DFT results

At the r2SCAN+rVV10 level, zinc blende Al0.67Sc0.33N with Zn on 8.33% of the cation sites and Si on 8.33% of the cation sites (stress-free, one quasi-random Al24Sc16Si4Zn4N48 cell) shows an average QTAIM atomic charge of Al of 2.48 e, an average QTAIM atomic charge of Sc of 1.86 e, an average QTAIM atomic charge of Zn of 1.05 e, an average QTAIM atomic charge of Si of 3.12 e and an average QTAIM atomic charge of N of -2.21 e.
At the r2SCAN+rVV10 level, AlN, layered hexagonal, buckling suppressed by constraint, cation-site dopants B (4.17%) and La (4.17%) (relaxed lattice parameters and positions (zero stress), one Al44B2La2N48 SQS, no configurational averaging) shows an average QTAIM atomic charge of Al of 2.52 e, an average QTAIM atomic charge of B of 2.21 e, an average QTAIM atomic charge of La of 1.79 e and an average QTAIM atomic charge of N of -2.48 e.
According to r2SCAN+rVV10, sphalerite-structure AlN:(Ga,La) with 8.33 at.% Ga and 8.33 at.% La relative to all cations (relaxed lattice parameters and positions (zero stress), one Al40Ga4La4N48 SQS, no configurational averaging) has an average QTAIM atomic charge of Al of 2.48 e, an average QTAIM atomic charge of La of 1.79 e, an average QTAIM atomic charge of Ga of 1.60 e and an average QTAIM atomic charge of N of -2.35 e.
At the r2SCAN+rVV10 level, layered hexagonal (held flat) AlN with Zn on 16.7% of the cation sites and Si on 16.7% of the cation sites (clamped to the wurtzite phase's (0001) plane at +2% biaxial strain, one quasi-random Al32Zn8Si8N48 cell) shows an average QTAIM atomic charge of Al of 2.52 e, an average QTAIM atomic charge of Zn of 1.15 e, an average QTAIM atomic charge of Si of 3.16 e and an average QTAIM atomic charge of N of -2.40 e.